Sc-doped polar orthorhombic (Pca2_1) HfO2 with Sc on 6.25% of cation sites, compensating vacancies on 1.56% and uncompensated vacancies on 1.56% of the O sites, at zero stress, single quasirandom Hf30Sc2O62 supercell without domain walls, tensor axes: 1 long axis, 3 along P (P = 0 in fluorite)
functional: HSE06
remark: not checked against measurements
elastic constant C11: 365 GPa
elastic constant C22: 402 GPa
elastic constant C33: 402 GPa
elastic constant C23: 130 GPa
elastic constant C13: 107 GPa
elastic constant C12: 141 GPa

polar orthorhombic ZrO2 (space group 29) with cation-site Ni at 3.12% and compensating O vacancies on 1.56% of the O sublattice, at zero stress, single quasirandom Zr31NiO63 supercell without domain walls, tensor axes: 1 long axis, 3 along P (P = 0 in fluorite)
functional: HSE06
remark: not checked against measurements
elastic constant C11: 331 GPa
elastic constant C22: 387 GPa
elastic constant C33: 388 GPa
elastic constant C23: 129 GPa
elastic constant C13: 98 GPa
elastic constant C12: 127 GPa

wurtzite Al0.75Sc0.25N with Zr on 6.25% of the cation sites and compensating vacancies on 2.08% of the cation sites, (0001) film at -1% biaxial strain, one quasi-random Al32Sc12Zr3N48 cell, single domain
functional: PBEsol
remark: not checked against measurements
elastic constant C11: 293 GPa
elastic constant C12: 157 GPa
elastic constant C13: 127 GPa
elastic constant C33: 208 GPa
elastic constant C44: 93 GPa

polar orthorhombic Hf0.5Zr0.5O2 (space group 29) with cation-site Ba at 3.12% and compensating O vacancies on 1.56% of the O sublattice, (111) film with ε_xx = ε_yy = -3% in the film plane, one quasirandom Zr16Hf15BaO63 supercell, monodomain, index 1 for the long axis, index 3 for the polarization direction relative to fluorite
functional: PBEsol
remark: not checked against measurements
elastic constant C11: 411 GPa
elastic constant C22: 362 GPa
elastic constant C33: 340 GPa
elastic constant C23: 119 GPa
elastic constant C13: 135 GPa
elastic constant C12: 172 GPa

wurtzite ZnO with Li on 16.7% of the cation sites and Al on 16.7% of the cation sites, stress-free, one quasi-random Zn32Li8Al8O48 cell, single domain
functional: HSE06
remark: not checked against measurements
elastic constant C11: 181 GPa
elastic constant C12: 89 GPa
elastic constant C13: 78 GPa
elastic constant C33: 174 GPa
elastic constant C44: 45 GPa

polar orthorhombic (Pca21) ZrO2, (111) film at +1% biaxial strain, single domain, axis 1 the long one and 3 along the polarization as counted from fluorite
functional: r2SCAN+rVV10
remark: not checked against measurements
elastic constant C11: 346 GPa
elastic constant C22: 381 GPa
elastic constant C33: 373 GPa
elastic constant C23: 121 GPa
elastic constant C13: 97 GPa
elastic constant C12: 129 GPa

polar orthorhombic HfO2 (space group 29) with cation-site Al at 6.25% and compensating O vacancies on 1.56% of the O sublattice, (001) film with ε_xx = ε_yy = -1% in the film plane, one quasirandom Hf30Al2O63 supercell, monodomain, index 1 for the long axis, index 3 for the polarization direction relative to fluorite
functional: LDA
remark: not checked against measurements
elastic constant C11: 407 GPa
elastic constant C22: 417 GPa
elastic constant C33: 433 GPa
elastic constant C23: 153 GPa
elastic constant C13: 134 GPa
elastic constant C12: 183 GPa

polar orthorhombic (Pca21) HfO2 with Gd on 3.12% of the cation sites and Ta on 3.12% of the cation sites, at zero stress, single quasirandom Hf30GdTaO64 supercell without domain walls, tensor axes: 1 long axis, 3 along P (P = 0 in fluorite)
functional: PBEsol
remark: not checked against measurements
elastic constant C11: 382 GPa
elastic constant C22: 394 GPa
elastic constant C33: 381 GPa
elastic constant C23: 130 GPa
elastic constant C13: 116 GPa
elastic constant C12: 151 GPa

La-doped polar orthorhombic (Pca2_1) ZrO2 with La on 6.25% of cation sites, compensating vacancies on 1.56% and uncompensated vacancies on 1.56% of the O sites, at zero stress, single quasirandom Zr30La2O62 supercell without domain walls, tensor axes: 1 long axis, 3 along P (P = 0 in fluorite)
functional: r2SCAN+rVV10
remark: not checked against measurements; the gap is narrow, which makes responses unsure
elastic constant C11: 341 GPa
elastic constant C22: 348 GPa
elastic constant C33: 343 GPa
elastic constant C23: 116 GPa
elastic constant C13: 105 GPa
elastic constant C12: 134 GPa

polar o-HfO2 with 6.25% of the cations replaced by Si, (001) film with ε_xx = ε_yy = -1% in the film plane, one quasirandom Hf30Si2O64 supercell, monodomain, index 1 for the long axis, index 3 for the polarization direction relative to fluorite
functional: r²SCAN
remark: not checked against measurements
elastic constant C11: 319 GPa
elastic constant C22: 395 GPa
elastic constant C33: 402 GPa
elastic constant C23: 139 GPa
elastic constant C13: 84 GPa
elastic constant C12: 137 GPa

wurtzite-structure AlN containing 16.7 at.% zinc and 16.7 at.% titanium relative to total cations, (0001) film, ε_xx = ε_yy = +1%, single SQS cell (Al32Zn8Ti8N48), single ferroelectric domain
functional: r2SCAN+rVV10
remark: not checked against measurements
elastic constant C11: 328 GPa
elastic constant C12: 133 GPa
elastic constant C13: 120 GPa
elastic constant C33: 269 GPa
elastic constant C44: 101 GPa

polar orthorhombic (Pca21) Hf0.5Zr0.5O2 with B on 12.5% of the cation sites and compensating vacancies on 3.12% of the O sites, stress-free, one quasi-random Hf14Zr14B4O62 cell, single domain, axis 1 the long one and 3 along the polarization as counted from fluorite
functional: r²SCAN
remark: not checked against measurements
elastic constant C11: 283 GPa
elastic constant C22: 299 GPa
elastic constant C33: 342 GPa
elastic constant C23: 97 GPa
elastic constant C13: 87 GPa
elastic constant C12: 92 GPa

wurtzite AlN containing 12.5 at.% scandium relative to total cations, 0 GPa, Al42Sc6N48 quasirandom supercell, single configuration, one polar domain
functional: r2SCAN+rVV10
elastic constant C11: 365 GPa
elastic constant C12: 145 GPa
elastic constant C13: 122 GPa
elastic constant C33: 308 GPa
elastic constant C44: 113 GPa

polar orthorhombic Hf0.5Zr0.5O2 (space group 29) with cation-site Mg at 3.12% and compensating O vacancies on 1.56% of the O sublattice, (001) film with ε_xx = ε_yy = +2% in the film plane, one quasirandom Zr16Hf15MgO63 supercell, monodomain, index 1 for the long axis, index 3 for the polarization direction relative to fluorite
functional: r2SCAN+rVV10
remark: not checked against measurements
elastic constant C11: 256 GPa
elastic constant C22: 362 GPa
elastic constant C33: 355 GPa
elastic constant C23: 108 GPa
elastic constant C13: 72 GPa
elastic constant C12: 76 GPa

wurtzite AlN containing 33.3 at.% gadolinium relative to total cations, (0001) film, ε_xx = ε_yy = +3%, single SQS cell (Al32Gd16N48), single ferroelectric domain
functional: r2SCAN+rVV10
remark: not checked against measurements
elastic constant C11: 221 GPa
elastic constant C12: 106 GPa
elastic constant C13: 108 GPa
elastic constant C33: 212 GPa
elastic constant C44: 84 GPa

La-doped polar orthorhombic (Pca2_1) HfO2 with La on 6.25% of cation sites, compensating vacancies on 1.56% and uncompensated vacancies on 1.56% of the O sites, at zero stress, single quasirandom Hf30La2O62 supercell without domain walls, tensor axes: 1 long axis, 3 along P (P = 0 in fluorite)
functional: PBEsol
remark: not checked against measurements; the gap is narrow, which makes responses unsure
elastic constant C11: 352 GPa
elastic constant C22: 359 GPa
elastic constant C33: 355 GPa
elastic constant C23: 121 GPa
elastic constant C13: 110 GPa
elastic constant C12: 139 GPa

wurtzite GaN with Zr on 12.5% of the cation sites and compensating vacancies on 4.17% of the cation sites, stress-free, one quasi-random Ga40Zr6N48 cell, single domain
functional: HSE06
remark: not checked against measurements
elastic constant C11: 306 GPa
elastic constant C12: 130 GPa
elastic constant C13: 100 GPa
elastic constant C33: 284 GPa
elastic constant C44: 85 GPa

wurtzite ZnO containing 8.33 at.% calcium relative to total cations, (0001) film, ε_xx = ε_yy = +2%, single SQS cell (Zn44Ca4O48), single ferroelectric domain
functional: r²SCAN
remark: not checked against measurements
elastic constant C11: 192 GPa
elastic constant C12: 115 GPa
elastic constant C13: 101 GPa
elastic constant C33: 152 GPa
elastic constant C44: 42 GPa

wurtzite-structure GaN containing 8.33 at.% magnesium and 8.33 at.% germanium relative to total cations, 0 GPa, Ga40Mg4Ge4N48 quasirandom supercell, single configuration, one polar domain
functional: HSE06
remark: not checked against measurements
elastic constant C11: 350 GPa
elastic constant C12: 128 GPa
elastic constant C13: 95 GPa
elastic constant C33: 372 GPa
elastic constant C44: 96 GPa

polar orthorhombic HfO2 (space group 29) with cation-site Nd at 12.5% and compensating O vacancies on 3.12% of the O sublattice, at zero stress, single quasirandom Hf28Nd4O62 supercell without domain walls, tensor axes: 1 long axis, 3 along P (P = 0 in fluorite)
functional: HSE06
remark: not checked against measurements; the polar phase is strongly distorted
elastic constant C11: 284 GPa
elastic constant C22: 399 GPa
elastic constant C33: 383 GPa
elastic constant C23: 129 GPa
elastic constant C13: 75 GPa
elastic constant C12: 114 GPa

wurtzite Al0.67Sc0.33N containing 8.33 at.% lanthanum relative to total cations, (0001) film, ε_xx = ε_yy = +3%, single SQS cell (Al28Sc16La4N48), single ferroelectric domain
functional: LDA
remark: not checked against measurements
elastic constant C11: 235 GPa
elastic constant C12: 132 GPa
elastic constant C13: 131 GPa
elastic constant C33: 156 GPa
elastic constant C44: 97 GPa

polar o-HfO2 with 6.25% of the cations replaced by Ti, (111) film with ε_xx = ε_yy = -2% in the film plane, one quasirandom Hf30Ti2O64 supercell, monodomain, index 1 for the long axis, index 3 for the polarization direction relative to fluorite
functional: r²SCAN
remark: not checked against measurements
elastic constant C11: 431 GPa
elastic constant C22: 428 GPa
elastic constant C33: 413 GPa
elastic constant C23: 141 GPa
elastic constant C13: 129 GPa
elastic constant C12: 172 GPa

wurtzite-structure ZnO containing 8.33 at.% lithium and 8.33 at.% scandium relative to total cations, 0 GPa, Zn40Li4Sc4O48 quasirandom supercell, single configuration, one polar domain
functional: r2SCAN+rVV10
remark: not checked against measurements
elastic constant C11: 191 GPa
elastic constant C12: 121 GPa
elastic constant C13: 101 GPa
elastic constant C33: 154 GPa
elastic constant C44: 37 GPa

wurtzite-structure AlN containing 16.7 at.% magnesium and 16.7 at.% silicon relative to total cations, (0001) film, ε_xx = ε_yy = 0%, single SQS cell (Al32Mg8Si8N48), single ferroelectric domain
functional: r²SCAN
remark: not checked against measurements
elastic constant C11: 374 GPa
elastic constant C12: 130 GPa
elastic constant C13: 103 GPa
elastic constant C33: 347 GPa
elastic constant C44: 114 GPa

wurtzite AlN containing 8.33 at.% lutetium relative to total cations, (0001) film, ε_xx = ε_yy = 0%, single SQS cell (Al44Lu4N48), single ferroelectric domain
functional: LDA
remark: not checked against measurements
elastic constant C11: 359 GPa
elastic constant C12: 146 GPa
elastic constant C13: 123 GPa
elastic constant C33: 317 GPa
elastic constant C44: 107 GPa

polar orthorhombic (Pca21) HfO2 with La on 6.25% of the cation sites and Nb on 6.25% of the cation sites, (001) film with ε_xx = ε_yy = +2% in the film plane, one quasirandom Hf28La2Nb2O64 supercell, monodomain, index 1 for the long axis, index 3 for the polarization direction relative to fluorite
functional: LDA
remark: not checked against measurements
elastic constant C11: 280 GPa
elastic constant C22: 371 GPa
elastic constant C33: 342 GPa
elastic constant C23: 118 GPa
elastic constant C13: 86 GPa
elastic constant C12: 97 GPa

wurtzite-structure AlN containing 25 at.% zinc and 25 at.% hafnium relative to total cations, 0 GPa, Al24Zn12Hf12N48 quasirandom supercell, single configuration, one polar domain
functional: PBEsol
remark: not checked against measurements
elastic constant C11: 269 GPa
elastic constant C12: 138 GPa
elastic constant C13: 124 GPa
elastic constant C33: 181 GPa
elastic constant C44: 81 GPa

wurtzite AlN containing 25 at.% gadolinium relative to total cations, 0 GPa, Al36Gd12N48 quasirandom supercell, single configuration, one polar domain
functional: HSE06
remark: not checked against measurements
elastic constant C11: 278 GPa
elastic constant C12: 127 GPa
elastic constant C13: 115 GPa
elastic constant C33: 269 GPa
elastic constant C44: 82 GPa

polar orthorhombic (Pca21) HfO2 with N on 1.56% of the anion sites and F on 1.56% of the anion sites, stress-free, Hf32O62NF cell, single domain, axis 1 the long one and 3 along the polarization as counted from fluorite
functional: PBEsol
remark: not checked against measurements
elastic constant C11: 394 GPa
elastic constant C22: 398 GPa
elastic constant C33: 394 GPa
elastic constant C23: 133 GPa
elastic constant C13: 119 GPa
elastic constant C12: 153 GPa

w-ZnO with 4.17% Si and 4.17% compensating vacancies on the cation sublattice, 0 GPa, Zn44Si2O48 quasirandom supercell, single configuration, one polar domain
functional: PBEsol
remark: not checked against measurements
elastic constant C11: 177 GPa
elastic constant C12: 103 GPa
elastic constant C13: 91 GPa
elastic constant C33: 192 GPa
elastic constant C44: 34 GPa

polar orthorhombic (Pca21) ZrO2 with Mg on 3.12% of the cation sites and compensating vacancies on 1.56% of the O sites, stress-free, one quasi-random Zr31MgO63 cell, single domain, axis 1 the long one and 3 along the polarization as counted from fluorite
functional: HSE06
remark: not checked against measurements
elastic constant C11: 332 GPa
elastic constant C22: 389 GPa
elastic constant C33: 391 GPa
elastic constant C23: 127 GPa
elastic constant C13: 95 GPa
elastic constant C12: 126 GPa

wurtzite-structure GaN containing 25 at.% zinc and 8.33 at.% tungsten relative to total cations, 0 GPa, Ga32Zn12W4N48 quasirandom supercell, single configuration, one polar domain
functional: HSE06
remark: not checked against measurements
elastic constant C11: 286 GPa
elastic constant C12: 113 GPa
elastic constant C13: 91 GPa
elastic constant C33: 312 GPa
elastic constant C44: 78 GPa